Computed values

2H-MoTe2 (P63/mmc) with P on 6.25% of the Te sites (1.6×10²¹ cm⁻³), bulk layered crystal, periodic array of neutral dopants, at the undoped r2SCAN+rVV10 lattice, no spin-orbit coupling by r²SCAN on r²SCAN+rVV10 geometries (remark: not checked against measurements; its carriers are neither clearly free nor bound) => band velocity relative to the undoped band's (corrected for the array's band folding, valence band, at the level that one hole per dopant would reach) 1.03, spectral weight remaining in the unfolded VB where the Fermi level would lie for one hole per dopant 80 %, share of the band on P (valence band, at the level that one hole per dopant would reach) 1.9 %, share of the band on the replaced atom before doping (valence band, at the level that one hole per dopant would reach) 1.1 %
nitrogen-on-oxygen substitutional defect in amorphous indium-gallium-zinc oxide (In:Ga:Zn molar ratio of 5:1:6), at an O site originally bonded to Zn at 1.91 Å, Zn at 1.93 Å, Zn at 1.94 Å, Zn at 1.98 Å by r2SCAN meta-GGA (remark: a learned potential made the glass; not checked against measurements, and a related check on crystals missed; a single hole may be bound too weakly; one site in one model; the holes would rather be in the valence band) => E$_{c}$ − ε(+1/0) 1.19 eV, ε(+1/0) − E$_{v}$ -0.08 eV
the gas-phase ion-pair formation e⁻ + CuHF → CuF⁺ + H⁻ + e⁻ by PBE0-D3(BJ)//ωB97X-D3(BJ) (remark: not checked against measurements) => thermodynamic threshold energy at 0 K 11.62 eV
an isolated pair of neutral Ar and Fe atoms, lowest electronic state found, relative to the separate atoms by scalar-relativistic LDA (remark: not checked against measurements) => interaction potential at an internuclear distance of 0.2 Å 8900.9 eV, interaction potential at an internuclear distance of 0.25 Å 5567.7 eV, interaction potential at an internuclear distance of 0.3 Å 3634.0 eV, interaction potential at an internuclear distance of 0.35 Å 2440.9 eV, interaction potential at an internuclear distance of 0.4 Å 1691.7 eV, interaction potential at an internuclear distance of 0.45 Å 1214.3 eV
TiSi$_{2}$ (titanium disilicide) [Cmcm, No. 63], free-standing (010) nanofilm (thickness 0.9 nm), 6 atomic layers, both faces Si-terminated and cut 1.99 Å above the next Ti layer, 300 K, current along [100], by projection on atomic spheres by r2SCAN meta-GGA => ballistic conductance projected onto layer 1 from the top (Si), normalised to the total 16.7 %, ballistic conductance projected onto layer 2 from the top (Ti), normalised to the total 31.0 %, ballistic conductance projected onto layer 3 from the top (Si), normalised to the total 2.3 %
the reaction COOH* → CO2* + H* on Si-terminated tetragonal WSi2(112) by RPBE//rev-vdW-DF2 (remark: not checked against measurements) => reaction energy at infinite separation of the adsorbed species -0.85 eV
the aqueous cleavage of the Si-Si bond of Si(GeH3)(SiH3)(OH)-SiH3 (a cluster model of SiGe) by OH⁻, 3 further explicit waters, etchant at 1 mol/L, associative path by r²SCAN-D4/SMD//B3LYP-D4 (remark: this method missed its lab check) => Gibbs free energy of the product complex relative to the separated reactants at 25 °C -92.9 kJ/mol
amorphous multicomponent oxide with In, Ga and Zn cations in a mole ratio of 1:3:2, Ga atom (neighbours O at 1.82, 1.85, 1.86 and 1.92 Å; nearest metal In at 3.01 Å; 4.53 Å from the defect) at an O vacancy (charge +1; the missing O was bonded to 2 In, 1 Ga and 1 Zn; nearest metals In at 2.0 Å, In at 2.0 Å, Ga at 2.2 Å, Zn at 2.5 Å and Zn at 3.6 Å) by HSE06 on r²SCAN geometries (remark: not checked against measurements; a learned potential made the glass; this method's Ga and In couplings were 30 to 70% too small in two measured radicals; the isotropic part lacks core polarization; this form is never the stable one in HSE06) => Fermi contact term of the ⁶⁹Ga nucleus 144 MHz, principal ⁶⁹Ga hyperfine coupling constant of smallest magnitude 137 MHz, ⁶⁹Ga hyperfine coupling A$_{yy}$ (intermediate-magnitude principal value) 138 MHz, principal ⁶⁹Ga HFCC (largest in magnitude) 156 MHz